First-principles data

Cl-terminated Si(100)-(2×1) (one Cl per dimer atom) vs. a-SiO2 (4.1 OH/nm²), initial uptake of bis(cyclopentadienyl)ruthenium with no inhibitor, under 10 Pa of precursor | transition-state theory on r2SCAN+rVV10 (no better than guessing on published processes) (remark: this method missed its lab check on sticking probabilities; first steps on ideal surfaces, not a film's selectivity; one patch of a glass that a learned potential made; the limits are for a further step that takes 1 s or no time; the slab has a lower form; this approach missed its lab check on selectivity; uptake on Cl-terminated Si may be too high) | lower bound for the base-10 logarithm of the ratio of uptake rates on Cl-passivated Si versus SiO2 at 150 °C -35.1 | lower bound for the base-10 logarithm of the ratio of uptake rates on Cl-passivated Si versus SiO2 at 250 °C -29.4 | lower bound for the base-10 logarithm of the ratio of uptake rates on Cl-passivated Si versus SiO2 at 350 °C -25.7 | upper limit of log10 selectivity (ratio of uptake rates) for Cl-terminated Si over SiO2 at 150 °C -26.0 | upper limit of log10 selectivity (ratio of uptake rates) for Cl-terminated Si over SiO2 at 250 °C -22.0 | upper limit of log10 selectivity (ratio of uptake rates) for Cl-terminated Si over SiO2 at 350 °C -19.3